Simulation summary

Compound; Space group; Theory; Lowest zone-center optical phonon frequency (negative if imaginary) [cm^-1]; Orientation-averaged phonon thermal conductivity at 300 K [W/m·K]; Isotropic average of the lattice thermal conductivity tensor at 300 K in the absence of isotopic disorder [W/m·K]
HfTiGe2O8; No. 35; DFT (PBEsol); 66.25; 6.418; 6.452